zinc-blende ZnS in F-43m, Na on Zn's site next to interstitial H, charge 0, atom: Na with 6 S at 2.53 to 3.13 Å and 3 Zn at 2.84 Å, part of the defect / r²SCAN ΔSCF (remark: such values missed their lab check, which had only other elements) / Na 1s core-level shift with respect to Na_Zn in the -1 charge state 1.11 eV / Na 1s BE shift due to initial-state effects, relative to the Na-on-Zn defect at q = -1 1.18 eV / core-hole screening contribution to the Na 1s binding-energy shift with respect to substitutional Na_Zn with charge -1 -0.07 eV